{"formula": "bare m-HfO2(-111) surface", "case": "surface Hf atom (bonded to 6 O, and to C of the adsorbate; 0.9 Å below the adsorbate-free surface's top heavy atom) beside intact adsorbed ZnEt2, coverage 0.76 × 10¹⁴ cm⁻²", "xc": "PBEsol ΔSCF on r2SCAN+rVV10 geometries", "remark": "its lab check passed, but had no case like this; less sure for a transition metal in a compound", "core-level Hf 4f7/2 binding-energy shift (relative to the substrate's own line) [eV]": 0.01}